formula  case  functional  remark  energy of the solute at its most stable segregation site minus that on a substitutional site in bulk NiAl [eV]
S substituting for Ni at the Σ3 (112)[1-10] symmetric tilt grain boundary in CsCl-type NiAl  one solute atom per 0.80 nm²  GGA-PBEsol  not checked against measurements  -0.70